Computed values

Zn2TiTe4 (P-3m1) / r²SCAN+rVV10 / ΔH_f: -0.51 eV atom⁻¹
PbHf2O2 (I4/mmm, No. 139) / r2SCAN / ΔH_f: -2.20 eV atom⁻¹